Q: What does r2SCAN meta-GGA give for cubic perovskite CsCaCl3?
A: The ρ is 2.93 g/cm3, the energy above the convex hull of competing phases is -17 meV/atom and the atomisation energy per atom is 3.95 eV per atom.
As measured, it has a density of 2.9 g/cm³.

Q: What does r2SCAN meta-GGA give for PbNbS2 (P3m1)?
A: The formation energy per atom is -1.01 eV per atom.